r²SCAN gives a neutral vacant Co site (VCo) (next to 9 Co and 3 Ni) in Co2NiCu [#156] (36 atoms per supercell) a density of electronic states g(E) within roughly 0.4 eV on either side of the Fermi level of 0.768 states/eV per atom, a near-E_F spin polarization of -60.08 %, a net spin magnetisation per cell of 36.87 μ_B and a largest local magnetic moment (spin contribution) of 1.963 μ_B.

r²SCAN gives Al replacing Ge (AlGe) (site 3 of 3) in SnGe5Te6 [#6] (on 1 of 10 sublattice sites) an energy of substitution of -0.13 eV.

PET-MAD-S 1.6 (machine-learned potential) predicts that RbHgF2Br [#11] has a cell volume per atom of 25.6 Å³/atom.

GGA-PBEsol gives FrLuS2 [#194] (remark: without LO-TO splitting) a maximum zone-center phonon frequency (no LO-TO splitting) of 281 1/cm.

HSE gives Mg2V2O7(110) surface [#12] (15.1-Å-thick slab) a computed band-gap energy of 4.42 eV.

PET-MAD-S 1.6+D3(BJ) (machine-learned potential) predicts that AsP5 [Cm] (remark: without LO-TO splitting) has a maximum zone-center phonon frequency (no LO-TO splitting) of 435 1/cm.

MS-B86bl gives ordered Hf0.25Zr0.25Ti0.5N(110) surface [#99] (8.8-Å-thick slab) a vacuum work function of 1.99 eV.

GGA-PBEsol predicts that a neutral In vacancy (site 2 of 2) in In2AlSb3 [Pmmn] (24-atom cell, from the pure elements) has an energy of formation of 0.79 eV.

GGA-PBEsol predicts that Cl substituting for Se (site 1 of 2) in Y4ZnSe3 [I4/mmm] (1 in 12) has an energy of substitution of 0.61 eV.

SevenNet-l3i5 (machine-learned potential) predicts that La6PAs5(010) surface [#12] (19.4-Å-thick slab) has a surface energy of 1.00 J m-2.

r2SCAN+D3(BJ)-ATM gives Sr replacing La (SrLa) in LaScC [#59] (on 1 of 12 sublattice sites) an energy of substitution of 0.49 eV.

MGGAC predicts that Ga2AlAsSe3(010) surface [#8] (9.7-Å-thick slab) (remark: doubtful: the cell's symmetry or starting geometry may have kept it from a lower structure) has a computed E_g^dir of 1.758 eV.

DFT-LDA gives Sc replacing Ta (ScTa) in ordered Ta0.5Nb0.5MoC [#156] (on 1 of 4 sublattice sites) a density of electronic states g(E) within roughly 0.4 eV on either side of the Fermi level of 0.406 states/eV per atom.

MACE-MPA-0 (machine-learned potential) gives In replacing Bi (InBi) (next to 1 Bi, 6 Ca and 1 Zn) in Ca2Zn2Bi3 [#2] (on 1 of 12 sublattice sites) an energy of substitution of 0.57 eV.

r²SCAN predicts that YScCu2O2Se2 [#99] has an electron band mass of 2.00 m0.

GGA-PBEsol gives Ta2PtPd4 [#12] a cell volume per atom of 15.2 Å³/atom.